Computed values

r²SCAN molecular dynamics run on HfO2, O PKA, monoclinic baddeleyite structure, axes a < b < c, β = 99°, bonded to 4 Hf, 192-atom cell at 0 K, kicked about 3° off [100], 61° from pointing at a bonded neighbour, on a line that passes 1.1 Å from the O atom 2.8 Å ahead, one trajectory after a recoil of 42.8 eV finished: recoil atom kinetic energy after 27.44 fs = 15.09 eV, recoil atom kinetic energy after 41.25 fs = 8.56 eV, recoil atom kinetic energy after 62.71 fs = 1.03 eV, recoil atom kinetic energy after 93.6 fs = 0.02 eV, recoil atom kinetic energy after 140.85 fs = 0.62 eV, recoil atom kinetic energy after 208.33 fs = 0.43 eV
r²SCAN molecular dynamics run on WSe2, Se PKA, 2H polytype, bonded to 3 W, 150-atom cell at 0 K, at r2SCAN+rVV10's lattice, kicked along [-0.18 -0.82 1 0.12], 50° from pointing at a bonded neighbour, on a line that passes 0.8 Å from the W atom 4.1 Å ahead, one trajectory after a recoil of 51.4 eV finished: recoil atom kinetic energy after 6.07 fs = 48.48 eV, recoil atom kinetic energy after 8.15 fs = 46.30 eV, recoil atom kinetic energy after 12.47 fs = 41.33 eV, recoil atom kinetic energy after 18.24 fs = 34.75 eV, recoil atom kinetic energy after 27.93 fs = 14.97 eV, recoil atom kinetic energy after 41.49 fs = 6.80 eV
r²SCAN molecular dynamics run on MoS2, recoiling S atom, 2H polytype, bonded to 3 Mo, 150-atom cell at 0 K, at r2SCAN+rVV10's lattice, kicked about 3° off [0001], 47° from pointing at a bonded neighbour, on a line that passes 0.2 Å from the S atom 3.1 Å ahead, one trajectory after a recoil of 32.6 eV finished: recoil atom kinetic energy after 38.99 fs = 1.38 eV, recoil atom kinetic energy after 60.19 fs = 0.55 eV, recoil atom kinetic energy after 87.48 fs = 0.05 eV, recoil atom kinetic energy after 133.55 fs = 0.60 eV, recoil atom kinetic energy after 198.4 fs = 0.18 eV, recoil atom kinetic energy after 295.28 fs = 0.09 eV